Calculated properties

MgCd4Zn2Te7 in Imm2 by DFT-HSE06 → calculated widest gap near the Fermi level 1.788 eV, calculated gap between filled and empty levels 1.788 eV
rhombohedral ReCsCl6 in R-3, rhombohedral, (11-20) face, 9.3 Å film by DFT-r2SCAN → mean distance to the nearest neighbour 2.475 Å, distance between the film's outermost nuclei 8.555 Å, shortest distance between two atoms 2.290 Å
hexagonal GaHf4AsN2 in P-6m2, hexagonal by DFT (LDA) → density of states within about 0.2 eV of the Fermi level 0.314 states/eV per atom
In4Ga4Se7Te in P1, Cd substituting for In (site 1 of 4), 1 in 8 by rVV10 → substitution energy 0.62 eV